At the HSE12s level, Mg₆IrZn in I4/mmm shows an elastic constant C33 of 60.22 GPa, an elastic constant C44 of 62.39 GPa and a Poisson's ratio (Hill average) of 0.264.
At the DFT (r2SCAN) level, the (010) ordered InP₀.₂₅As₀.₇₅ surface in Pmn2₁ (17.1 Å film) shows a surface energy of 0.57 J/m².
According to DFT (PBEsol), the (100) InGaWO₆ surface in P4̄2₁m (7.0 Å film) (remark: doubtful: the cells may differ in a second way, such as a distortion that only some of them made, so their differences needn't come from the stated change) has an ionization potential of 7.63 eV.
At the r2SCAN+rVV10 level, the (101̄1) CoNi surface in R3̄m (8.5 Å film) shows a density of states within about 0.2 eV of the Fermi level of 0.955 states/eV per atom, a spin polarisation near the Fermi level of -70.72 % and a largest spin moment on one atom of 2.028 μB.
At the DFT (r2SCAN) level, a (101) surface slab of Fe₈N (about 8 Å thick, with Mn for the outermost Fe) shows a density of states within about 0.2 eV of the Fermi level of 0.707 states/eV per atom, a spin polarisation near the Fermi level of -44.17 % and a largest spin moment on one atom of 3.380 μB.
At the DFT (PBEsol) level, a neutral Co vacancy in ScCoGa3 in Pm-3m (30-atom cell) shows a density of states within about 0.4 eV of the Fermi level of 0.469 states/eV per atom.
At the DFT (r2SCAN) level, a Sb substitutional on Sn in ordered Ru₂ZnSn₀.₅Ge₀.₅ in P4/mmm (1 in 4) shows a density of states within about 0.4 eV of the Fermi level of 0.829 states/eV per atom.
According to DFT (PBEsol), the (110) Cs₂RbAsF₆ surface in Fm3̄m (13.3 Å film) has a surface energy of 0.17 J/m².
According to r2SCAN+rVV10, Sc3Co2Pd in P4/mmm has a net moment of 0.16 μB per atom.
According to DFT (PBEsol), the (110) Ti₂Ga₃ surface in P4/m (4.4 Å film) has a density of states within about 0.2 eV of the Fermi level of 1.419 states/eV per atom.
According to BEEF-vdW, a (101̄0) surface slab of HfAgZn (about 13 Å thick (on the ordered crystal's own axes), with Au for the outermost Ag) has a density of states within about 0.2 eV of the Fermi level of 0.652 states/eV per atom.
At the DFT-LDA level, a neutral Mn vacancy in MnRh₅Cu₂ in I4/mmm (32-atom cell, from the pure elements) (remark: doubtful: it includes the strain energy of another functional's geometry) shows a defect formation energy of 2.95 eV.
According to HSE12s, the (112̄0) TiTa₂Mo₆ surface in P3̄1m (7.7 Å film) has a work function of 4.07 eV.
At the hybrid DFT (HSE06) level, Fe substituting for Co (next to 8 Ga) in Co3ZnGa2 in P4/mmm (1 in 12) (remark: doubtful: it includes the strain energy of another functional's geometry) shows a substitution energy of 1.19 eV.
At the DFT (r2SCAN) level, ordered ZrMoSi₀.₂₅Ge₀.₇₅ in Pm shows an energy of formation of -0.68 eV per atom.
At the DFT (r2SCAN) level, Mg₁₄YSn in Amm2 shows a density of states within about 0.4 eV of the Fermi level of 0.421 states/eV per atom.
According to DFT (r2SCAN), the (110) HfNb₂Mo surface in P4/mmm (9.1 Å film) has a work function of 4.38 eV.
At the PET-OMAD-S (machine-learned potential) level, the (010) SrRh₂Bi₂ surface in P2₁/m (7.1 Å film) shows a surface energy of 0.69 J/m².
At the r2SCAN+SOC level, the (112̄0) ordered Ga₀.₂Al₀.₈P₀.₄As₀.₆ surface in R3m (5.9 Å film) shows an electron affinity of 4.96 eV.
According to PET-OMat-S (machine-learned potential), YSc2Ir3 in P4/mmm has a lowest optical phonon at the zone centre (negative if imaginary) of 74.28 cm⁻¹.
At the DFT (r2SCAN) level, the neutral H interstitial in MgZrSi₂O₇ in C2 (33-atom cell) shows a largest shift of a host atom of 0.740 Å.
At the DFT (r2SCAN) level, the (11-20) surface of TiCoAl2 in R3m (8.5 Å film) shows a density of states within about 0.2 eV of the Fermi level of 0.754 states/eV per atom.
According to DFT (r2SCAN), the (001) Ca₃Ni₄In₄ surface in I4̄3m (11.5 Å film) has a density of states within about 0.2 eV of the Fermi level of 0.617 states/eV per atom.
At the DFT (r2SCAN) level, MgGa₃ in Pm3̄m (remark: doubtful) shows a density of states within about 0.4 eV of the Fermi level of 0.384 states/eV per atom.
At the hybrid DFT (HSE06) level, the (110) surface of La2AuP2O in C2/m (4.0 Å film) shows an electron affinity of 2.44 eV.
According to GW (G0W0 from HSE06), a Pb substitutional on Ba (8-fold site) in Ba₂Sc₂O₅ in P4/mmm (1 in 8) has a calculated widest gap near the Fermi level of 3.439 eV and a calculated gap between filled and empty levels of 3.439 eV.
At the DFT-LDA level, Pd₄Cu₅ in I4/mmm shows a density of states within about 0.2 eV of the Fermi level of 0.558 states/eV per atom.
According to hybrid DFT (HSE06), the (110) surface of TaPtCuZn in F-43m (13.0 Å film) has a work function of 4.51 eV.
According to DFT (r2SCAN), the (110) surface of Ti3Ru2Au in P4/mmm (8.6 Å film) has a density of states within about 0.2 eV of the Fermi level of 0.847 states/eV per atom.
According to DFT (PBEsol), the (10-11) surface of Zr3O2 in R-3c (9.2 Å film) has a density of states within about 0.2 eV of the Fermi level of 0.589 states/eV per atom.
According to hybrid DFT (HSE06), a neutral Ni-on-Co antisite defect (11-fold site) in Fe₂Co₂PtNi in P3m1 (36-atom cell) has a density of states within about 0.4 eV of the Fermi level of 0.343 states/eV per atom, a spin polarisation near the Fermi level of -33.61 %, a net spin moment of the cell of 67.23 μB and a largest spin moment on one atom of 3.452 μB.
According to hybrid DFT (HSE06), the (110) zircon ScVO₄ surface (7.2 Å film) has an electron affinity of 4.69 eV.